Calculated properties

r2SCAN meta-GGA predicts that ordered Zr0.5Ti0.5As0.5P0.5 (P63mc, no. 186) has a density of states at the Fermi level of 0.32 per eV per atom.

r2SCAN meta-GGA gives ordered LaGa0.5Al3.5 (P-4m2, no. 115) a density of states at the Fermi level of 0.46 per eV per atom.